{"formula": "Bi₄Cd₃Ba₂", "sg": "Cmce", "xc": "r2SCAN+rVV10", "V/N [A^3/atom]": 31.5}